Q: What does r²SCAN give for YAcCo4B4 (P4/mmm, #123)?
A: The N(E_F) is 0.38 per eV per atom.

Task: estimate the r2SCAN+rVV10 result for La4AuAsTe2 (P2/m, #10).
Answer: N(E_F) 0.72 per eV per atom